[DFT-r2SCAN] NaAu₄In₂(103) (I4/mmm, No. 139): work function Φ = 4.08 eV
[DFT-r2SCAN] Pt8Si2B (C2/m), (010) surface: work function Φ = 5.07 eV
[DFT-r2SCAN] BaPd₄Ga₆(11-20) (P-6m2, No. 187): work function Φ = 3.81 eV
[DFT-r2SCAN] Ti3PtN (R-3c), (10-14) surface: work function Φ = 2.83 eV